Simulation summary

[DSH] C2SiTi (#115), B at the C position, site fraction 1/16: computed largest gap near EF = 1.460 eV, computed E_LUMO − E_HOMO = 1.460 eV, total spin magnetic moment of the cell = 1 μB, largest single-site spin moment (m_max) = 0.313 μB
[r²SCAN] Pb2Se2SnTe (#164): computed largest gap near EF = 0.434 eV, computed E_LUMO − E_HOMO = 0.434 eV
[r²SCAN] ordered Ta0.75Nb0.25Mo (#123): unit-cell edge length a = 4.549 Å, cell parameter along the c axis = 6.435 Å
[r²SCAN] Au5Cu3 (#38): mass per unit volume = 15.78 g/cm3, mean nearest-neighbor separation = 2.719 Å, unit-cell edge length a = 4.583 Å, b-axis lattice constant = 5.725 Å, cell parameter along the c axis = 9.431 Å, average nearest-neighbor distance around Cu (CN = 12) = 2.794 Å
[r²SCAN] BiCa4OPt (#107): D(E) averaged from about 0.4 eV below to about 0.4 eV above EF = 0.311 states/eV per atom
[r²SCAN] CoNi2PtSi2 (#99): unit-cell edge length a = 3.457 Å, cell parameter along the c axis = 5.965 Å, mass per unit volume = 9.960 g/cm3, mean nearest-neighbor separation = 2.276 Å, average nearest-neighbor distance around Si (CN = 9) = 2.400 Å
[r2SCAN+SOC] Al4Ga3Sr2Zn (#115), Au at the Ga position (4-fold site), site fraction 1/12: substitution energy = -0.72 eV
[r2SCAN+D4] Ca6Ag16N (Im-3m): D(E) averaged from about 0.4 eV below to about 0.4 eV above EF = 0.353 states/eV per atom
[GGA-PBEsol] In4AlP4As (I-4m2), Zn substituting for Al, 1 in 5: computed largest gap near EF = 0.706 eV, computed E_LUMO − E_HOMO = 0.000 eV
[BEEF-vdW] Bi2PdZr6 (#157): D(E) averaged from about 0.4 eV below to about 0.4 eV above EF = 0.810 states/eV per atom
[r²SCAN] Ge6Ni6V (10-11) surface (#191), thickness t = 11.3 Å: mean nearest-neighbor separation = 2.402 Å, extent of the slab's atomic coordinates along the surface normal = 10.13 Å, smallest interatomic separation = 2.325 Å
[HSE] Zr2Ru12Si7 (P-6), neutral Ru vacancy (5-fold site), 42-atom cell, from the pure elements (remark: doubtful: it includes the strain energy of another functional's geometry): defect formation energy = 1.73 eV
[r²SCAN] BaGaSb3Sn (#11): average nearest-neighbor distance around Sn (CN = 6) = 3.198 Å
[GGA-PBEsol] ordered CdSe0.75Te0.25 (#7), P at the Se position (site 1 of 3), site fraction 1/12: substitution energy = 1.94 eV
[r2SCAN+SOC] GeLaRh (110) surface (#109), thickness t = 4.6 Å: D(E) averaged from about 0.2 eV below to about 0.2 eV above EF = 0.865 states/eV per atom
[rVV10] Bi2Se2Te (R3m), sheet, 1 layer: energy of cleavage = 0.43 J m-2
[r²SCAN] Si16Tl2W9 (#1), near pair: minimum distance between the two thallium atoms = 2.735 Å
[HSE] ClCr2ISe2 (#25), freestanding sheet, 1-layer: net spin moment = 1.00 μB/atom
[HSE] Sr2Sn2Bi (Cmmm), (110) surface, 13.1 Å film: computed band gap = 0.00 eV
[r²SCAN] BaCuLaS3 (010) surface (#11), thickness t = 8.1 Å: computed smallest direct gap = 1.827 eV
[PET-OMat-S (machine-learned potential)] In2Ni6SbSn3 (#25): enthalpy of formation = -0.21 eV per atom
[r²SCAN] AsGa2In2N3 (11-20) surface (#156), thickness t = 3.5 Å: mean nearest-neighbor separation = 1.957 Å, extent of the slab's atomic coordinates along the surface normal = 3.149 Å, smallest interatomic separation = 1.830 Å
[DFT-LDA] Fe5PdPt4 (110) surface (#123), thickness t = 7.6 Å: WF = 4.91 eV
[MACE-MPA-0 (machine-learned potential)] Ga2AlBP4 (P3m1), S substituting for P (next to 1 Al and 3 Ga), 1 in 16: substitution energy = -0.42 eV
[GW (G0W0 from r2SCAN)] BrHOSr (#12): computed largest gap near EF = 6.835 eV, computed E_LUMO − E_HOMO = 6.835 eV
[MGGAC] Ag3IrSc4 (#166), neutral Sc monovacancy (next to 5 Ag, 3 Ir and 6 Sc), periodic cell with 32 atoms: D(E) averaged from about 0.4 eV below to about 0.4 eV above EF = 0.690 states/eV per atom
[GGA-PBEsol] α-Np (001) surface, thickness t = 3.5 Å: surface energy σ = 2.79 J m-2
[r2SCAN+rVV10] Ir4Ru (100) surface (#87), thickness t = 15.1 Å: D(E) averaged from about 0.2 eV below to about 0.2 eV above EF = 1.046 states/eV per atom
[rMS-RPBEl] Y6Pt13Ga4 (Im-3m), Au substituting for Pt (next to 6 Y), 1 in 26 (remark: doubtful: it includes the strain energy of another functional's geometry): substitution energy = 0.83 eV
[r²SCAN] Al3As2InP2 (11-20) surface (#160), thickness t = 4.0 Å: IP = 5.97 eV
[HSE12] Ge2Hf2Pd (100) surface (#127), thickness t = 9.8 Å: computed band gap = 0.00 eV
[r²SCAN] MnO8Rh2Te (#10), neutral He interstitial, periodic cell with 24 atoms: largest atomic shift in the host crystal = 0.202 Å